{"formula": "β-PbO", "sg": "Pbcm", "xc": "vdW-DF3-opt2", "theoretical band gap of the free-standing monolayer [eV]": 2.63}